Q: What does DFT-PBEsol give for the MoV(110) surface [Fd$\bar{3}$m, no. 227] (4.3 Å thin film)?
A: The calculated band gap is 0.00 eV.

Q: What does vdW-DF give for AgPtMn$_2$ [F222, no. 22]?
A: The calculated band gap is 0.00 eV.

Q: What does MS2 give for the (10-10) surface of Fr2ThI6 [P-3m1] (21.8 Å film)?
A: The calculated band gap is 3.46 eV.

Q: What does DFT-r2SCAN give for Sn$_2$Sr$_4$Sb$_3$P [Cm, no. 8] (remark: doubtful: the gap is so narrow that the bands may be crossed or inverted)?
A: The calculated band gap is 0.12 eV.

Q: What does DFT-HSE06 give for the NiSr$_2$O$_3$Cl(100) surface [P4/nmm, no. 129] (9.5 Å thin film)?
A: The calculated band gap is 0.00 eV.

Task: estimate the PBEsol+DMFT result for Al$_2$Ti [P2/m, no. 10].
Answer: calculated band gap 0.00 eV

Q: What does DFT-HSE06 give for the Ni$_5$Ge(010) surface [Cmmm, no. 65] (15.5 Å thin film)?
A: The calculated band gap is 0.00 eV.

Q: What does DFT-PBEsol give for a (100) film of Cu$_3$TlSe$_2$ (~14 Å thick, outermost Se replaced by S) (remark: doubtful: the gap is so narrow that the bands may be crossed or inverted)?
A: The calculated band gap is 0.13 eV.